Relaxed structures from a DFT study of As on Ga's site near the interface of Al2O3 on As-terminated GaAs(001)

They can include metastable forms and reference structures, such as a clean host or a free molecule. Learned potentials proposed many of the starting structures, and made any amorphous part.

A periodic cell (Al56As57Ga47H4O78, charge +2), relaxed in r2SCAN:
242
Lattice="11.3358 0 0 0 11.3358 0 -0.0883 -0.3394 31.3893" pbc="T T T"
As 9.602 3.505 0.117
As 3.622 3.539 0.264
As 1.205 6.601 0.313
As 7.546 7.343 0.294
As 0.865 0.408 0.381
H 0.145 5.528 0.521
As 10.319 10.027 0.558
As 4.844 10.149 0.738
As 6.56 0.592 0.936
Ga 8.643 5.388 1.37
Ga 11.156 2.512 1.643
Ga 5.33 2.658 1.74
Ga 2.699 5.233 1.715
Ga 0.056 8.097 1.834
Ga 5.952 8.215 1.877
Ga 2.746 11.025 1.879
Ga 8.586 10.953 2.078
As 7.093 3.97 2.987
As 9.863 6.702 3.143
As 4.245 6.756 3.096
As 1.298 3.853 3.175
As 4.116 1.16 3.294
As 9.934 1.166 3.313
As 1.462 9.493 3.271
As 7.15 9.57 3.47
Ga 8.43 2.56 4.633
As 5.656 5.32 4.554
Ga 11.269 5.301 4.583
Ga 2.684 2.525 4.66
Ga 2.848 8.101 4.701
Ga 8.567 8.074 4.695
Ga 0.008 10.976 4.653
Ga 5.599 11.053 4.682
As 7.053 1.115 6.047
As 1.373 6.694 6.028
As 1.372 1.067 6.111
As 4.195 3.936 6.053
As 9.865 3.929 6.051
As 7.045 6.714 6.095
As 4.208 9.593 6.066
As 9.936 9.553 6.083
Ga 5.673 2.51 7.489
Ga 11.264 2.482 7.485
Ga 8.473 5.259 7.532
Ga 2.778 5.381 7.519
Ga 0.008 8.14 7.481
Ga 5.582 8.19 7.506
Ga 2.793 10.99 7.52
Ga 8.483 10.997 7.46
As 4.224 1.105 8.873
As 9.871 1.067 8.902
As 1.379 3.886 8.873
As 7.035 3.904 8.933
As 4.211 6.764 8.919
As 9.881 6.753 8.865
As 1.388 9.55 8.904
As 7.071 9.573 8.867
Ga 2.803 2.493 10.325
Ga 8.46 2.475 10.341
Ga 11.284 5.314 10.294
Ga 5.637 5.355 10.337
Ga 8.475 8.152 10.314
Ga 5.661 11.025 10.297
Ga 11.287 10.954 10.311
Ga 2.79 8.168 10.36
As 1.382 1.035 11.678
As 4.217 3.944 11.71
As 9.835 3.947 11.715
As 1.367 6.705 11.717
As 7.076 6.744 11.74
As 4.232 9.62 11.692
As 9.859 9.559 11.737
As 7.076 1.062 11.756
Ga 11.245 2.449 13.019
Ga 5.678 2.566 13.112
Ga 11.247 8.083 13.124
Ga 5.672 8.226 13.089
Ga 2.788 5.315 13.176
Ga 2.823 11.011 13.152
Ga 8.48 10.972 13.226
Ga 8.441 5.332 13.255
As 1.349 3.768 14.431
As 9.943 1.088 14.534
As 4.248 1.193 14.479
As 4.277 6.817 14.492
As 1.372 9.491 14.452
As 7.026 9.541 14.618
As 7.026 3.89 14.677
As 9.896 6.729 14.668
Ga 11.218 5.033 15.904
Ga 2.821 8.181 15.921
Ga 0.104 10.972 15.899
Ga 5.651 11.139 15.901
Ga 2.787 2.497 15.99
Ga 5.479 5.316 16.019
Ga 8.524 2.426 16.076
Ga 8.528 8.223 16.131
As 1.906 6.069 16.995
As 3.697 10.2 17.141
As 9.564 10.154 17.132
As 1.843 0.611 17.381
As 3.689 4.349 17.427
As 7.025 1.033 17.528
As 10.124 3.576 17.486
As 7.043 6.683 17.487
H 5.929 2.123 17.689
H 1.419 6.311 18.408
Al 8.695 5.2 18.567
Al 10.036 9.84 19.4
Al 4.244 10.252 19.491
O 9.74 6.105 19.657
Al 6.395 7.386 19.71
O 10.902 8.326 19.933
O 5.069 8.723 20.003
O 5.312 0.278 20.08
O 8.185 4.329 20.127
O 8.406 10.127 20.106
O 2.727 1.975 20.244
O 2.24 7.488 20.211
O 2.575 10.305 20.158
Al 7.264 0.117 20.286
Al 1.479 0.56 20.398
O 5.475 3.238 20.405
O 5.132 6.247 20.435
Al 1.193 9.065 20.374
O 0.06 10.648 20.399
O 8.252 1.592 20.548
Al 4.441 1.784 20.561
O 0.259 1.953 20.59
O 0.357 4.623 20.594
Al 3.944 7.541 20.689
Al 7.242 3.062 20.794
O 2.844 4.676 20.783
Al 1.549 5.905 20.753
O 7.75 7.736 20.771
Al 1.536 3.259 20.908
Al 9.89 4.748 20.892
Al 9.597 7.414 20.885
Al 4.593 4.689 21.116
Al 9.983 1.653 21.266
Al 7.877 9.226 21.844
O 9.695 3.264 22.047
O 9.741 6.05 22.136
O 9.611 8.893 22.132
O 7.201 10.906 22.108
O 1.069 9.048 22.152
O 1.775 0.602 22.268
O 4.396 1.688 22.333
O 3.771 7.705 22.426
Al 10.938 10.115 22.365
O 10.144 0.398 22.485
O 1.333 6.363 22.478
O 7.007 2.906 22.575
O 4.844 4.519 22.837
O 1.489 3.429 22.856
Al 3.405 0.378 23.011
Al 2.077 7.907 22.998
O 4.143 10.228 22.963
O 6.69 8.507 23.153
Al 4.947 8.792 23.251
Al 5.445 2.606 23.425
Al 8.568 3.055 23.396
Al 1.345 1.788 23.54
Al 7.506 0.217 23.736
Al 1.326 5.044 23.652
Al 9.537 5.929 23.852
O 8.632 1.543 24.217
O 11.205 10.324 24.176
O 6.007 0.928 24.353
O 8.507 4.503 24.357
O 8.761 7.374 24.447
Al 10.042 0.402 24.495
O 2.733 1.123 24.488
O 8.655 10.409 24.548
O -0.038 1.8 24.582
Al 4.607 5.05 24.569
O 11.106 5.345 24.594
O 2.759 5.591 24.568
O 2.064 8.471 24.662
Al 6.747 7.652 24.802
O 4.966 3.317 24.939
O 4.933 8.219 24.926
O 6.293 5.92 25.015
Al 9.123 8.881 25.316
Al 0.783 9.511 25.383
Al 7.513 4.884 25.821
Al 3.496 8.979 25.787
Al 5.606 0.349 25.979
O 4.24 10.578 25.953
Al 2.845 0.529 26.17
Al -0.018 1.98 26.347
Al 2.723 6.023 26.347
O 7.58 8.503 26.252
O 10.73 8.742 26.28
Al 10.827 5.091 26.388
O 1.893 10.341 26.403
O 10.301 0.526 26.504
O 4.138 5.028 26.481
O 9.024 5.601 26.608
Al 4.736 3.379 26.708
O 4.457 1.505 26.826
O 1.69 1.85 26.83
O 6.979 0.036 26.919
O 1.112 5.61 26.939
O 10.641 3.463 26.965
O 6.567 3.833 26.957
O 3.162 7.667 26.958
Al 7.72 8.389 27.974
Al 11.12 8.683 28.087
Al 10.323 0.323 28.268
O 3.784 3.143 28.421
Al 8.857 5.639 28.383
O 7.442 6.72 28.492
Al 6.941 0.128 28.63
Al 1.691 2.338 28.57
O 9.412 8.597 28.615
Al 4.446 1.389 28.721
Al 6.829 3.554 28.719
O 1.034 7.607 28.678
Al 2.952 7.696 28.748
O 0.186 10.34 28.672
O 11.176 1.775 28.782
O 10.548 5.497 28.766
Al 1.041 5.723 28.85
O 8.51 3.99 28.872
O 5.142 -0.245 29.006
O 6.248 1.916 28.987
Al 10.533 3.546 29.033
O 8.796 0.011 29.117
O 2.658 0.891 29.083
O 2.9 5.885 29.064
O 1.066 3.889 29.15
O 7.106 9.515 29.223
O 4.843 7.773 29.292
O 5.68 4.847 29.405
O 2.945 9.417 29.378
Al 1.753 10.736 29.534
Al 3.913 4.489 29.601
Al 6.114 6.559 29.718
Al 4.764 9.532 29.72
Al 8.804 9.721 29.938
H 6.822 0.452 30.871

A periodic cell (Al56As57Ga47H4O78, charge +2), relaxed in r2SCAN:
242
Lattice="11.3358 0 0 0 11.3358 0 -0.0883 -0.3394 31.3893" pbc="T T T"
As 3.388 3.493 0.116
As 9.489 3.553 0.14
As 7.63 7.578 0.143
As 0.975 6.605 0.184
As 0.843 0.494 0.401
H 11.224 5.57 0.428
As 10.276 10.133 0.579
As 4.87 10.364 0.672
As 6.57 0.833 0.956
Ga 8.616 5.575 1.266
Ga 2.552 5.295 1.494
Ga 11.099 2.596 1.675
Ga 5.091 2.828 1.694
Ga 5.926 8.382 1.688
Ga 0.003 8.157 1.774
Ga 2.747 11.077 1.864
Ga 8.542 11.054 2.114
As 4.325 6.699 2.639
As 6.138 4.968 2.651
As 1.352 3.881 3.141
As 9.867 6.704 3.132
As 1.537 9.437 3.214
As 4.136 1.178 3.303
As 9.907 1.228 3.387
As 7.152 9.547 3.422
Ga 11.315 5.283 4.556
Ga 2.999 7.961 4.578
Ga 2.745 2.545 4.678
Ga 8.562 8.035 4.685
Ga 0.058 10.943 4.651
Ga 5.643 11.017 4.658
As 6.455 4.508 4.995
Ga 8.574 2.441 5.072
As 1.487 6.634 5.982
As 4.28 9.493 6.014
As 1.449 1.027 6.1
As 4.326 3.842 6.107
As 7.152 6.602 6.13
As 9.99 9.484 6.062
As 7.053 0.969 6.189
As 10.03 3.958 6.194
Ga 2.886 5.327 7.513
Ga 0.105 8.084 7.453
Ga 5.647 8.094 7.493
Ga 2.864 10.905 7.495
Ga 8.571 10.873 7.525
Ga 0.059 2.409 7.557
Ga 5.663 2.4 7.609
Ga 8.59 5.294 7.646
As 4.265 0.965 8.948
As 9.941 1.006 8.925
As 1.505 3.835 8.906
As 7.111 3.845 8.943
As 4.278 6.71 8.942
As 10.032 6.728 8.939
As 1.454 9.496 8.9
As 7.133 9.458 8.896
Ga 0.06 5.252 10.337
Ga 0.02 10.894 10.331
Ga 5.733 10.92 10.342
Ga 2.878 2.413 10.372
Ga 8.524 2.424 10.361
Ga 5.713 5.287 10.353
Ga 2.852 8.114 10.371
Ga 8.562 8.088 10.36
As 1.436 0.973 11.712
As 4.291 3.885 11.735
As 9.908 3.893 11.729
As 4.289 9.543 11.729
As 7.142 0.999 11.769
As 1.449 6.655 11.754
As 7.145 6.677 11.765
As 9.927 9.514 11.771
Ga -0.036 2.395 13.043
Ga 5.748 2.505 13.133
Ga -0.027 8.027 13.149
Ga 5.734 8.155 13.114
Ga 2.86 5.258 13.203
Ga 2.882 10.949 13.179
Ga 8.508 5.27 13.279
Ga 8.541 10.929 13.252
As 1.402 3.721 14.448
As 4.305 1.14 14.492
As 4.335 6.761 14.52
As 1.424 9.436 14.479
As 9.994 1.049 14.561
As 7.077 9.494 14.628
As 7.086 3.836 14.699
As 9.951 6.679 14.693
Ga 11.271 4.984 15.929
Ga 2.874 8.128 15.946
Ga 0.149 10.925 15.912
Ga 5.695 11.083 15.918
Ga 2.841 2.446 15.997
Ga 5.532 5.262 16.038
Ga 8.576 2.384 16.107
Ga 8.568 8.18 16.142
As 1.967 6.01 17.016
As 9.592 10.121 17.129
As 3.732 10.16 17.157
As 1.883 0.576 17.382
As 3.747 4.287 17.442
As 7.059 0.992 17.541
As 10.149 3.561 17.522
As 7.053 6.673 17.494
H 5.964 2.083 17.689
H 1.485 6.245 18.432
Al 8.704 5.202 18.57
Al 10.035 9.845 19.406
Al 4.242 10.262 19.509
O 9.737 6.117 19.66
Al 6.39 7.393 19.714
O 10.901 8.333 19.943
O 5.071 8.736 20.021
O 5.3 0.299 20.076
O 8.176 4.344 20.125
O 8.405 10.143 20.1
O 2.709 1.991 20.241
O 2.232 7.506 20.209
O 2.57 10.319 20.167
Al 7.259 0.135 20.264
Al 1.47 0.574 20.407
O 5.461 3.251 20.394
O 5.119 6.258 20.427
Al 1.189 9.08 20.38
O 0.055 10.66 20.398
O 8.241 1.613 20.539
Al 4.424 1.799 20.557
O 0.246 1.966 20.587
O 0.344 4.638 20.595
Al 3.935 7.554 20.693
Al 7.227 3.078 20.784
O 2.827 4.692 20.773
Al 1.533 5.924 20.75
O 7.746 7.751 20.766
Al 1.519 3.275 20.906
Al 9.879 4.763 20.898
Al 9.59 7.426 20.89
Al 4.575 4.7 21.1
Al 9.968 1.671 21.259
Al 7.866 9.25 21.83
O 9.683 3.279 22.045
O 9.729 6.064 22.14
O 9.599 8.912 22.128
O 7.184 10.93 22.087
O 1.059 9.069 22.157
O 1.756 0.623 22.273
O 4.369 1.72 22.329
O 3.755 7.725 22.428
Al 10.926 10.131 22.363
O 10.13 0.413 22.476
O 1.31 6.386 22.472
O 6.986 2.928 22.561
O 4.82 4.539 22.822
O 1.465 3.453 22.857
Al 3.387 0.411 23.022
Al 2.06 7.923 23.005
O 4.12 10.26 22.953
O 6.669 8.537 23.131
Al 4.929 8.826 23.237
Al 5.422 2.644 23.411
Al 8.545 3.077 23.384
Al 1.316 1.813 23.539
Al 7.47 0.243 23.718
Al 1.297 5.069 23.652
Al 9.518 5.949 23.857
O 8.601 1.564 24.201
O 11.172 10.337 24.177
O 5.971 0.955 24.334
O 8.477 4.525 24.339
O 8.743 7.405 24.426
Al 10.007 0.42 24.474
O 2.703 1.161 24.494
O 8.625 10.436 24.522
O 11.26 1.815 24.57
Al 4.588 5.091 24.551
O 11.085 5.37 24.604
O 2.735 5.631 24.551
O 2.045 8.505 24.665
Al 6.733 7.686 24.776
O 4.968 3.361 24.929
O 4.919 8.258 24.913
O 6.271 5.958 24.981
Al 9.109 8.914 25.288
Al 0.759 9.541 25.39
Al 7.479 4.918 25.795
Al 3.485 9.008 25.775
O 4.205 10.613 25.949
Al 5.567 0.389 25.965
Al 2.804 0.571 26.18
O 7.556 8.557 26.211
Al 11.258 2.008 26.329
Al 2.704 6.064 26.332
O 10.698 8.775 26.28
Al 10.803 5.132 26.412
O 1.85 10.388 26.411
O 10.249 0.554 26.511
O 4.128 5.084 26.453
O 8.985 5.639 26.567
Al 4.72 3.43 26.694
O 4.416 1.547 26.801
O 1.623 1.885 26.837
O 6.953 0.091 26.896
O 1.103 5.641 26.933
O 10.587 3.49 26.957
O 6.542 3.895 26.959
O 3.145 7.707 26.952
Al 7.675 8.449 27.929
Al 11.074 8.73 28.089
Al 10.257 0.343 28.279
Al 8.805 5.704 28.333
O 3.835 3.219 28.376
O 7.376 6.767 28.403
Al 6.906 0.188 28.607
Al 1.563 2.345 28.584
O 9.357 8.635 28.609
Al 4.411 1.462 28.697
Al 6.79 3.615 28.721
O 10.507 5.554 28.673
O 1.006 7.663 28.655
Al 2.92 7.749 28.74
O 0.146 10.383 28.684
O 11.085 1.809 28.809
Al 1.004 5.772 28.846
O 8.475 4.06 28.866
O 5.105 -0.17 28.964
O 6.234 1.969 28.974
Al 10.456 3.598 29.005
O 8.735 0.009 29.133
O 2.612 0.944 29.053
O 0.993 3.926 29.128
O 2.866 5.936 29.069
O 7.016 9.548 29.178
O 4.801 7.824 29.289
O 2.925 9.471 29.374
O 5.66 4.912 29.456
Al 1.726 10.78 29.527
Al 3.882 4.536 29.574
Al 6.095 6.637 29.674
Al 4.768 9.598 29.676
Al 8.707 9.699 29.971
H 6.91 0.639 30.903

A periodic cell (Al56As57Ga47H4O78, charge +2), relaxed in r2SCAN:
242
Lattice="11.3358 0 0 0 11.3358 0 -0.0883 -0.3394 31.3893" pbc="T T T"
As 9.793 3.498 -0.003
As 7.768 7.409 0.101
As 3.51 3.394 0.169
As 0.948 0.342 0.405
As 1.968 7.123 0.536
As 10.403 9.965 0.582
As 4.872 9.989 0.75
As 6.579 0.453 0.886
Ga 8.8 5.38 1.183
Ga 5.362 2.571 1.526
Ga 11.288 2.518 1.566
Ga 2.918 5.166 1.711
Ga 6.214 8.114 1.805
Ga 0.208 8.093 1.932
Ga 2.819 10.975 1.925
Ga 8.657 10.945 2.07
As 7.029 4.11 2.569
As 5.253 5.867 2.733
As 9.886 6.71 3.088
As 1.361 3.922 3.152
As 4.161 1.221 3.25
As 9.922 1.279 3.257
As 1.529 9.53 3.412
As 7.185 9.587 3.466
Ga 8.346 2.734 4.536
Ga 2.731 2.61 4.648
Ga 11.28 5.353 4.558
Ga 5.604 11.117 4.647
Ga 8.583 8.102 4.699
Ga -0.009 11.091 4.693
As 4.87 6.207 5.077
Ga 2.771 8.247 5.1
As 7.027 1.239 5.995
As 9.812 4.029 6.018
As 1.37 1.195 6.118
As 4.132 4.072 6.108
As 9.905 9.636 6.09
As 1.271 6.715 6.155
As 6.998 6.861 6.169
As 4.265 9.761 6.196
Ga 8.452 11.113 7.45
Ga 5.657 2.628 7.481
Ga 11.218 2.584 7.484
Ga 8.421 5.343 7.538
Ga 11.268 8.245 7.55
Ga 2.698 5.383 7.635
Ga 5.652 8.34 7.633
Ga 2.76 11.14 7.58
As 4.207 1.246 8.905
As 9.847 1.155 8.905
As 9.809 6.837 8.902
As 4.182 6.857 8.926
As 1.368 9.644 8.926
As 1.275 3.955 8.965
As 7.014 3.984 8.957
As 7.073 9.751 8.96
Ga 5.599 5.446 10.349
Ga 11.258 11.038 10.329
Ga 2.756 2.585 10.372
Ga 8.434 2.553 10.363
Ga 11.211 5.408 10.354
Ga 2.769 8.249 10.381
Ga 8.439 8.256 10.362
Ga 5.623 11.158 10.354
As 1.35 1.106 11.708
As 4.189 4.035 11.733
As 1.336 6.789 11.738
As 4.201 9.71 11.714
As 7.052 1.162 11.804
As 9.785 4.022 11.76
As 7.035 6.827 11.763
As 9.843 9.641 11.767
Ga 11.211 2.52 13.044
Ga 5.642 2.655 13.145
Ga 5.633 8.304 13.112
Ga 2.757 5.394 13.197
Ga 11.224 8.159 13.15
Ga 2.789 11.081 13.181
Ga 8.391 5.407 13.284
Ga 8.452 11.041 13.25
As 1.328 3.831 14.443
As 4.217 1.264 14.501
As 4.246 6.888 14.517
As 1.347 9.557 14.478
As 9.918 1.148 14.553
As 7.001 9.603 14.637
As 6.989 3.963 14.708
As 9.868 6.794 14.68
Ga 5.628 -0.132 15.91
Ga 11.188 5.089 15.905
Ga 2.79 8.244 15.944
Ga 0.077 11.031 15.922
Ga 2.755 2.557 16.019
Ga 5.444 5.38 16.043
Ga 8.492 2.478 16.084
Ga 8.507 8.279 16.147
As 1.862 6.132 17.006
As 3.681 10.253 17.148
As 9.542 10.206 17.153
As 1.821 0.654 17.406
As 3.648 4.419 17.448
As 7.001 1.087 17.538
As 10.124 3.598 17.474
As 7.043 6.705 17.493
H 5.902 2.172 17.702
H 1.349 6.361 18.41
Al 8.683 5.193 18.564
Al 10.028 9.82 19.406
Al 4.239 10.229 19.495
O 9.737 6.083 19.653
Al 6.389 7.369 19.717
O 10.895 8.302 19.923
O 5.057 8.697 20
O 5.319 0.247 20.084
O 8.182 4.301 20.117
O 8.39 10.091 20.103
O 2.731 1.946 20.247
O 2.235 7.458 20.209
O 2.567 10.275 20.153
Al 7.261 0.086 20.304
Al 1.476 0.531 20.392
O 5.477 3.207 20.395
O 5.13 6.221 20.432
Al 1.188 9.035 20.373
O 0.055 10.618 20.406
O 8.26 1.556 20.546
Al 4.445 1.754 20.559
O 0.259 1.922 20.583
O 0.357 4.588 20.584
Al 1.547 5.872 20.745
Al 3.938 7.511 20.689
Al 7.246 3.027 20.782
O 2.843 4.645 20.788
O 7.743 7.703 20.78
Al 1.536 3.225 20.908
Al 9.889 4.716 20.879
Al 9.593 7.386 20.883
Al 4.595 4.658 21.106
Al 9.989 1.618 21.266
Al 7.871 9.19 21.851
O 9.695 3.231 22.039
O 9.735 6.016 22.123
O 9.608 8.863 22.126
O 7.203 10.874 22.112
O 1.068 9.011 22.151
O 1.772 0.565 22.264
O 4.402 1.646 22.328
O 3.765 7.664 22.426
Al 10.94 10.08 22.366
O 10.152 0.365 22.49
O 1.319 6.327 22.468
O 7.012 2.852 22.563
O 4.859 4.478 22.823
O 1.486 3.381 22.852
O 4.142 10.188 22.95
Al 3.406 0.337 22.998
Al 2.07 7.862 22.997
O 6.679 8.475 23.157
Al 4.935 8.751 23.261
Al 5.453 2.558 23.418
Al 8.57 3.012 23.387
Al 1.347 1.743 23.547
Al 1.324 5 23.634
Al 7.514 0.182 23.737
Al 9.526 5.885 23.834
O 8.64 1.507 24.221
O 11.196 10.264 24.18
O 8.492 4.462 24.339
O 6.016 0.886 24.355
O 8.767 7.336 24.431
Al 10.046 0.356 24.502
O 2.746 1.076 24.479
Al 4.614 5.009 24.548
O 2.77 5.555 24.529
O 8.656 10.369 24.54
O -0.027 1.737 24.601
O 11.095 5.283 24.56
O 2.058 8.408 24.667
Al 6.742 7.615 24.797
O 4.971 3.277 24.924
O 4.92 8.17 24.932
O 6.291 5.882 25.002
Al 9.135 8.84 25.299
Al 0.782 9.457 25.386
Al 7.503 4.84 25.809
Al 3.485 8.94 25.807
Al 5.628 0.298 25.981
O 4.262 10.528 25.954
Al 2.869 0.479 26.157
O 7.586 8.472 26.227
Al 10.811 5.021 26.343
Al 2.736 6.001 26.298
O 10.736 8.684 26.287
Al -0.012 1.899 26.375
O 1.917 10.285 26.384
O 10.302 0.443 26.51
O 4.135 4.989 26.457
O 9.026 5.543 26.577
Al 4.736 3.335 26.691
O 4.479 1.455 26.814
O 1.715 1.795 26.805
O 7 -0.009 26.928
O 10.638 3.4 26.947
O 1.114 5.563 26.851
O 6.557 3.795 26.953
O 3.145 7.621 26.977
Al 7.724 8.333 27.943
Al 11.119 8.603 28.099
Al 10.328 0.23 28.28
O 3.801 3.092 28.388
Al 8.863 5.592 28.352
O 7.418 6.65 28.401
Al 1.728 2.275 28.54
Al 6.963 0.055 28.641
O 9.41 8.503 28.616
Al 4.473 1.334 28.708
O 11.208 1.696 28.725
Al 6.825 3.509 28.714
O 10.567 5.442 28.701
Al 1.052 5.633 28.699
O 1.021 7.51 28.703
O 0.206 10.258 28.676
Al 2.945 7.626 28.79
O 8.497 3.961 28.864
O 5.159 -0.299 29.016
O 6.265 1.864 28.988
Al 10.567 3.484 28.994
O 2.87 5.804 29.049
O 8.813 -0.11 29.148
O 2.683 0.828 29.051
O 1.09 3.834 29.068
O 7.088 9.435 29.195
O 4.836 7.697 29.29
O 2.963 9.369 29.344
O 5.672 4.799 29.436
Al 1.776 10.679 29.521
Al 3.898 4.422 29.585
Al 6.135 6.516 29.672
Al 4.776 9.464 29.705
Al 8.783 9.573 29.986
H 6.843 0.279 30.818
H 0.949 5.798 31.206

A periodic cell (Al56As57Ga47H4O78, charge +1, net moment 1 μB), relaxed in r2SCAN:
242
Lattice="11.3358 0 0 0 11.3358 0 -0.0883 -0.3394 31.3893" pbc="T T T"
As 9.634 3.483 0.055
As 3.63 3.538 0.26
As 1.134 6.559 0.269
As 7.545 7.324 0.294
As 0.872 0.405 0.375
H 0.061 5.503 0.493
As 10.319 10.03 0.552
As 4.851 10.162 0.726
As 6.565 0.6 0.916
Ga 8.627 5.332 1.36
Ga 11.164 2.516 1.625
Ga 5.359 2.671 1.737
Ga 2.679 5.256 1.68
Ga 0.043 8.085 1.812
Ga 5.922 8.209 1.856
Ga 2.753 11.024 1.881
Ga 8.577 10.954 2.076
As 7.137 3.932 2.946
As 4.189 6.81 3.008
As 9.852 6.689 3.126
As 1.307 3.855 3.163
As 4.123 1.17 3.287
As 9.937 1.166 3.3
As 1.445 9.493 3.255
As 7.141 9.555 3.454
As 5.638 5.324 4.524
Ga 8.427 2.561 4.607
Ga 11.269 5.301 4.572
Ga -0.001 10.972 4.637
Ga 2.69 2.529 4.674
Ga 2.848 8.096 4.657
Ga 8.559 8.063 4.697
Ga 5.6 11.047 4.672
As 7.048 1.118 6.039
As 9.859 3.928 6.043
As 1.383 6.689 6.016
As 1.364 1.056 6.096
As 4.167 3.907 6.094
As 7.059 6.721 6.108
As 4.208 9.579 6.052
As 9.932 9.55 6.069
Ga 8.476 10.993 7.447
Ga 5.646 2.499 7.486
Ga 11.261 2.478 7.472
Ga 8.471 5.273 7.522
Ga 2.769 5.351 7.517
Ga 0.008 8.132 7.463
Ga 5.601 8.181 7.491
Ga 2.794 10.982 7.503
As 4.223 1.083 8.882
As 9.867 1.062 8.895
As 1.36 3.883 8.885
As 7.032 3.897 8.92
As 9.89 6.746 8.868
As 4.208 6.758 8.905
As 1.387 9.543 8.895
As 7.062 9.577 8.871
Ga 2.797 2.485 10.314
Ga 8.453 2.474 10.33
Ga 5.635 5.349 10.32
Ga 11.277 5.309 10.302
Ga 8.474 8.15 10.301
Ga 2.793 8.159 10.346
Ga 11.285 10.948 10.299
Ga 5.657 11.015 10.303
As 1.378 1.028 11.678
As 4.216 3.938 11.705
As 9.827 3.94 11.721
As 1.369 6.701 11.719
As 7.074 6.738 11.734
As 4.228 9.607 11.698
As 9.857 9.555 11.735
As 7.073 1.06 11.759
Ga 11.242 2.443 13.016
Ga 5.675 2.563 13.11
Ga 11.248 8.08 13.119
Ga 5.671 8.215 13.087
Ga 2.821 11.003 13.148
Ga 2.789 5.308 13.17
Ga 8.48 10.97 13.22
Ga 8.434 5.326 13.251
As 1.347 3.763 14.432
As 9.942 1.085 14.538
As 4.247 1.187 14.481
As 4.277 6.809 14.498
As 1.369 9.487 14.457
As 7.025 9.536 14.617
As 7.022 3.886 14.683
As 9.894 6.724 14.667
Ga 11.217 5.029 15.903
Ga 2.819 8.175 15.922
Ga 0.101 10.969 15.901
Ga 5.65 11.132 15.901
Ga 2.786 2.492 15.99
Ga 5.476 5.309 16.024
Ga 8.524 2.425 16.078
Ga 8.527 8.219 16.126
As 1.905 6.062 17.004
As 9.565 10.146 17.136
As 3.695 10.196 17.146
As 1.841 0.607 17.387
As 3.687 4.341 17.433
As 7.027 1.024 17.534
As 10.121 3.578 17.493
As 7.043 6.682 17.492
H 5.931 2.112 17.702
H 1.415 6.294 18.419
Al 8.697 5.205 18.574
Al 10.04 9.84 19.403
Al 4.246 10.256 19.494
O 9.741 6.11 19.667
Al 6.4 7.391 19.714
O 10.907 8.328 19.941
O 5.074 8.729 20.008
O 5.313 0.284 20.082
O 8.186 4.338 20.137
O 8.41 10.131 20.109
O 2.729 1.984 20.246
O 2.243 7.493 20.216
O 2.578 10.309 20.164
Al 7.269 0.124 20.279
Al 1.481 0.567 20.393
O 5.479 3.244 20.406
O 5.135 6.252 20.437
Al 1.197 9.071 20.379
O 0.063 10.652 20.4
O 8.256 1.6 20.547
Al 4.444 1.791 20.56
O 0.261 1.96 20.589
O 0.359 4.628 20.6
Al 3.948 7.547 20.693
Al 7.245 3.067 20.798
O 2.847 4.682 20.788
Al 1.551 5.911 20.76
O 7.753 7.741 20.777
Al 1.538 3.265 20.915
Al 9.892 4.755 20.901
Al 9.601 7.418 20.897
Al 4.596 4.694 21.117
Al 9.987 1.659 21.267
Al 7.88 9.235 21.846
O 9.699 3.269 22.05
O 9.746 6.054 22.149
O 9.614 8.901 22.135
O 7.207 10.917 22.106
O 1.072 9.053 22.156
O 1.776 0.612 22.266
O 4.4 1.695 22.332
O 3.773 7.71 22.429
Al 10.942 10.124 22.369
O 10.147 0.405 22.485
O 1.332 6.367 22.484
O 7.012 2.907 22.577
O 4.851 4.528 22.836
O 1.489 3.438 22.863
O 4.149 10.237 22.947
Al 3.407 0.384 23.005
Al 2.079 7.909 23.002
O 6.691 8.518 23.153
Al 4.949 8.802 23.252
Al 5.45 2.605 23.428
Al 8.572 3.061 23.4
Al 1.349 1.795 23.547
Al 7.515 0.224 23.735
Al 1.321 5.053 23.668
Al 9.542 5.935 23.869
O 8.639 1.549 24.22
O 11.214 10.334 24.176
O 6.015 0.936 24.352
O 8.503 4.51 24.354
O 8.76 7.386 24.445
Al 10.051 0.41 24.509
O 2.742 1.127 24.483
O 8.661 10.415 24.547
O -0.031 1.806 24.589
Al 4.609 5.057 24.568
O 11.108 5.36 24.616
O 2.764 5.602 24.567
O 2.068 8.478 24.662
Al 6.749 7.661 24.803
O 4.959 3.321 24.934
O 4.936 8.232 24.925
O 6.293 5.929 25.01
Al 9.124 8.887 25.32
Al 0.787 9.519 25.384
Al 7.51 4.89 25.82
Al 3.498 8.994 25.79
O 4.253 10.59 25.944
Al 5.616 0.361 25.982
Al 2.857 0.54 26.168
O 7.58 8.515 26.251
O 10.735 8.748 26.276
Al -0.01 1.988 26.362
Al 10.83 5.111 26.43
Al 2.733 6.032 26.351
O 1.909 10.347 26.393
O 10.31 0.523 26.494
O 4.148 5.037 26.475
O 9.01 5.614 26.599
Al 4.736 3.385 26.707
O 4.465 1.514 26.824
O 1.71 1.867 26.812
O 6.993 0.053 26.917
O 6.565 3.834 26.949
O 1.132 5.616 26.943
O 10.634 3.469 26.957
O 3.172 7.677 26.955
Al 7.72 8.399 27.976
Al 11.123 8.686 28.088
Al 10.335 0.324 28.261
O 3.768 3.15 28.414
Al 8.849 5.651 28.376
O 7.435 6.732 28.484
Al 6.949 0.134 28.631
Al 1.725 2.358 28.556
O 9.415 8.602 28.609
Al 4.451 1.394 28.725
O 11.205 1.776 28.739
Al 6.824 3.566 28.717
O 10.555 5.508 28.699
O 1.044 7.619 28.67
Al 2.963 7.706 28.746
O 0.195 10.343 28.66
O 8.497 4.012 28.868
Al 1.05 5.737 28.869
O 5.148 -0.24 28.988
O 6.245 1.927 28.982
Al 10.551 3.543 29.042
O 8.808 0.019 29.106
O 2.667 0.892 29.066
O 1.077 3.898 29.137
O 2.912 5.898 29.066
O 7.116 9.531 29.217
O 4.849 7.787 29.282
O 5.673 4.856 29.39
O 2.948 9.427 29.366
Al 1.755 10.745 29.536
Al 3.911 4.493 29.609
Al 6.113 6.566 29.72
Al 4.763 9.544 29.72
Al 8.811 9.731 29.938
H 6.854 0.45 30.853
